DFT results

Calculations on YRu₂GeSi in No. 107 (+3% isotropic strain within the (001) plane) with r2SCAN yield an out-of-plane strain ε_⊥ for the (001) orientation of -2.366 %. Calculations on AgBiF₄ in No. 141 (+0.8% isotropic strain within the (001) plane) with HSE06 yield an out-of-plane strain ε_⊥ for the (001) orientation of -0.652 %. With HSE06, we obtain for chalcopyrite zinc tin arsenide (-0.5% isotropic strain within the (001) plane) an out-of-plane strain ε_⊥ for the (001) orientation of 0.493 %. With r2SCAN, we obtain for delta′-dititanium nitride in No. 141 (+2% isotropic strain within the (001) plane) an out-of-plane strain ε_⊥ for the (001) orientation of -1.209 %. Calculations on stannite-type CuMn₂InSe₄ in No. 121 (-0.75% isotropic strain within the (001) plane) with HSE06 yield an out-of-plane strain ε_⊥ for the (001) orientation of 0.939 %. Calculations on In3Al2P5 in I-4m2 (-2% biaxial strain in the (001) plane) with r2SCAN yield an out-of-plane strain ε_⊥ for the (001) orientation of 2.084 %. Calculations on NbAg4 in I4/m (-3% biaxial strain in the (001) plane) with r2SCAN yield an out-of-plane strain ε_⊥ for the (001) orientation of 4.119 %. With r2SCAN, we obtain for BaInGa3 in I-4m2 (+2% biaxial strain in the (001) plane) an out-of-plane strain ε_⊥ for the (001) orientation of -1.554 %. With r2SCAN, we obtain for η-manganese(II) nitride (+1.5% isotropic strain within the (001) plane) an out-of-plane strain ε_⊥ for the (001) orientation of -0.400 %. Calculations on ordered Mg₀.₂Hg₀.₈Se₀.₈Te₀.₂ in No. 119 (+3.6% isotropic strain within the (001) plane) with r2SCAN yield an out-of-plane strain ε_⊥ for the (001) orientation of -5.771 %. With r2SCAN, we obtain for InAlSb2 in P-4m2 (+2% biaxial strain in the (001) plane) an out-of-plane strain ε_⊥ for the (001) orientation of -2.068 %. Calculations on dreyerite (bismuth vanadate) (+1.5% isotropic strain within the (001) plane) with HSE06 yield an out-of-plane strain ε_⊥ for the (001) orientation of -0.877 %.